Calculated properties

hybrid DFT (HSE06) run on Cu5 Pd7, (100)-oriented slab, thickness ≈ 7 Å, indexed as {10-10} in the underlying hexagonal cell, Zn substituted for the outermost Cu finished: density of states within about 0.2 eV of the Fermi level = 0.353 states/eV per atom
hybrid DFT (HSE06) run on PdNi, (11-20) film, about 8 Å thick, with Fe for the outermost Pd finished: density of states within about 0.2 eV of the Fermi level = 0.311 states/eV per atom, spin polarisation near the Fermi level = -10.49 %, largest spin moment on one atom = 3.562 μB
r2SCAN+SOC run on As3 Ca2 Pd6 in P-62m, (10-10) surface plane, t_film = 12.6 Å finished: density of states within about 0.2 eV of the Fermi level = 0.332 states/eV per atom
r2SCAN+D3(BJ) run on CuBi in Pmma, sheet, 2 layers (remark: doubtful) finished: density of states within about 0.2 eV of the Fermi level = 0.251 states/eV per atom
HISS run on Ba4AgGe in C2/c, (001) surface, 12.3 Å film finished: density of states within about 0.2 eV of the Fermi level = 0.835 states/eV per atom
hybrid DFT (HSE06) run on Pt1 Rh2 in I4/mmm, (001) surface plane, t_film = 11.5 Å finished: density of states within about 0.2 eV of the Fermi level = 1.158 states/eV per atom
DFT-PBEsol run on Ta8Rh in I4/mmm finished: density of states within about 0.2 eV of the Fermi level = 0.848 states/eV per atom, shear modulus (Hill average) = 76.89 GPa, Young's modulus (Hill average) = 206.6 GPa, elastic constant C11 = 329.3 GPa, elastic constant C12 = 163.9 GPa, elastic constant C13 = 174.3 GPa
DFT-PBEsol run on Cr1 Ti5 in Cmmm, (100) surface plane, t_film = 6.7 Å finished: density of states within about 0.2 eV of the Fermi level = 1.749 states/eV per atom